According to HSE06, Zr2PdAl3 in R-3m, no. 166 (uniaxial strain ε = +3% along [1-100]) has a V/N of 17.6 A^3/atom.